Calculated properties

* Co7Al12 (P-1), Zn-on-Al substitution (site 4 of 6), sublattice concentration 1/24: DFT (r2SCAN) energy of substitution 0.4 eV
* Ta2Pd3 (I4/mmm), (110) surface, 6.0 Å film: hybrid DFT (HSE06) calculated E_gap 0.0 eV
* Pb2TiSnO6 (I4mm): DFT (PBEsol) hole effective mass mh* harmonically averaged over directions 0.612 m_0, ω_max(Γ) of the simulation cell 779.6 cm^-1
* HfCo6Zn5, slab cut parallel to the (010) plane, ~12 Å thick ({110} of the parent cubic lattice), outermost Zn replaced by Li: DFT (r2SCAN) (remark: doubtful) maximum site-projected spin moment 1.573 Bohr magnetons
* Hf3Ta2NbN6 (P3m1), O substituting for N (site 4 of 6), 1 in 24: DFT (PBEsol) N(E) within ~0.4 eV of EF 0.289 states/eV per atom
* Ba2Mg4Sn3Ge (P-4m2), neutral Sn vacancy defect (4-fold site), 30-atom supercell, referenced to the pure elements: hybrid DFT (HSE06) (remark: doubtful: it includes the strain energy of another functional's geometry) E_f 0.7 eV
* YScPd4Cu2 (Cmmm): SevenNet-l3i5 (machine-learned potential) excess enthalpy over a mechanical mixture of I4/mmm ScPd2Cu and I4/mmm YPd2Cu 7.012 meV atom⁻¹
* BaAgSn (P4/nmm): r²SCAN+SOC formation energy from the elements -0.5 eV atom⁻¹
* manganese aluminum boride MAB phase, Pd-on-Mn substitution, sublattice concentration 1/10: MS-B86bl (remark: doubtful: it includes the strain energy of another functional's geometry) energy of substitution 1.3 eV
* alpha-V2O5 (Pmmn), (100) surface, 5.3 Å film: DFT (r2SCAN) conduction band minimum below the vacuum level 5.8 eV [expt.: V2O5 (Pmmn): electron affinity 6.46 eV]
* CaOF (C2/m), Cl-on-O substitution, sublattice concentration 1/8: AM05 (remark: doubtful) calculated largest Eg near the Fermi energy 2.756 eV
* MnCoGe (Pnma), (010) surface plane, film thickness 5.6 Å: DFT (PBEsol) maximum site-projected spin moment 3.388 Bohr magnetons
* FePt2Zn (P4/mmm), (110) surface, 5.9 Å film: WC (remark: doubtful: it includes the strain energy of another functional's geometry) γ_surf 2.3 J m-2
* MgZr3Co2 (P4/mmm), (101) surface plane, film thickness 5.9 Å: PBEsol+DMFT largest paramagnetic-state d-shell local moment at long times 0.173 Bohr magnetons, max. instantaneous d moment 1.459 Bohr magnetons, quasiparticle mass renormalisation 1.125
* SrBiAsO5 (P-1), N-on-O substitution (site 5 of 5), sublattice concentration 1/30: DFT (r2SCAN) net spin magnetisation per cell 1 Bohr magnetons, maximum site-projected spin moment 0.532 Bohr magnetons
* ScHf2Pt9 (P4/mmm), neutral Hf vacancy defect, 24-atom supercell, referenced to the pure elements: SevenNet-l3i5 (machine-learned potential) E_f 4.9 eV
* Sr3B2O6 (R-3c), Si-on-B substitution, sublattice concentration 1/8: hybrid DFT (HSE06) energy of substitution 2.3 eV
* MgMoF5 (C2/c), neutral Mg antisite on the Mo site, 28-atom supercell, referenced to the pure elements: DFT (r2SCAN) (remark: not the ground state) E_f -4.2 eV
* SrPtGa3 (I4mm), (100) surface plane, film thickness 6.5 Å: DFT (r2SCAN) work function φ 3.8 eV
* Y6Au5Sn (Cmmm): DFT (PBEsol) (remark: without LO-TO splitting) maximum zone-center phonon frequency (no LO-TO splitting) 175 cm^-1
* zinc indium selenide (P-42m): hybrid DFT (HSE06) formation energy from the elements -0.7 eV atom⁻¹
* BaCaFeN2 (C2/m), (010) surface plane, film thickness 4.9 Å: hybrid DFT (HSE06) (remark: not the ground state; doubtful: it includes the strain energy of another functional's geometry) γ_surf 0.6 J m-2
* Zr4BTe4 (C2/m), (010) surface, 5.6 Å film: N12 (remark: doubtful: it includes the strain energy of another functional's geometry) γ_surf 1.1 J m-2
* CaLa4N4 (I4/m), (100) surface, 8.2 Å film: WC work function φ 1.4 eV